Calculated properties

We ran DD-RSH-CAM on a Cu interstitial defect in rock-salt PbSe and found that its minimum Cu–Se interatomic distance in charge state +1 is 2.54 Å.